Simulation summary

Compound; Space group; Case; Functional; Remark; Total energy with respect to the P3̄m1 configuration with 33% unlike-atom pairs [meV atom⁻¹]
Sn₃SeTe₂; P3̄m1; 17% unlike-species pairs, P3m1 ordering; WC; doubtful: it includes the strain energy of another functional's geometry; 1.107